* Fe7Zr4Ge6 [No. 229], +4.5% biaxial strain in the (001) plane: r2SCAN meta-GGA average volume per atom 15.9 Å³ per atom
* Pb2BiNaO6 [No. 99]: BLYP average volume per atom 17.9 Å³ per atom